Calculated properties

HISS predicts that C on Si's site near the interface of SiO2 on the polar faces of 4H-SiC (5.2 Å into the amorphous SiO2 from interface 2, the C face, (000-1), of 4H-SiC against SiO2, at a site bonded to 4 O) (remark: one site in one model; the same calculation in HSE06 missed its lab check) has a Hubbard U of the defect level, U_eff, with q = 0 as the middle charge state of 5.83 eV. HISS gives an O vacancy near the interface of HfO2/SiO2 on Si(001) (model 2) (3.1 Å into the amorphous HfO2 from interface 3, the second interface of SiO2 with HfO2, at a site bonded to 3 Hf) (remark: one site in one model; a nearby site is lower; a lower state of another sort isn't counted; includes a wider rearrangement of the stack; not converged with the cell's size; a lower structure may be missing; the same calculation in HSE06 missed its lab check) a Hubbard U of the defect level, U_eff, with q = +1 as the middle charge state of 0.54 eV. HSE06 predicts that V_Ga near the Al$_{2}$O$_{3}$/In$_{0.5}$Ga$_{0.5}$As(110) interface (1.0 Å into the In0.5Ga0.5As from interface 1, the upper (110) face of In0.5Ga0.5As against Al2O3, at a site bonded to 3 As + 1 O) (remark: one site in one model; includes a wider rearrangement of the stack; the carrier is trapped on other atoms nearby; not converged with the cell's size; this method missed its lab check) has a Hubbard U of the defect level, U_eff, with q = -1 as the middle charge state of 1.21 eV and a Hubbard U of the defect level, U_eff, with q = -2 as the middle charge state of -0.39 eV. TASK predicts that C_i point defect near the interface of a-Al$_{2}$O$_{3}$ on a-InGaZn$_{4}$O$_{7}$ (1.8 Å into the amorphous InGaZn4O7 from interface 1, bonded to 3 O at charge +4, bonded to 1 O + 2 Zn at charge 0) (remark: one site in one model; not converged with the cell's size; its depth differs with its charge; the same calculation in HSE06 missed its lab check) has a Hubbard U of the defect level, U_eff, with q = +3 as the middle charge state of -2.20 eV, a Hubbard U of the defect level, U_eff, with q = +2 as the middle charge state of 2.67 eV and a Hubbard U of the defect level, U_eff, with q = +1 as the middle charge state of -0.70 eV.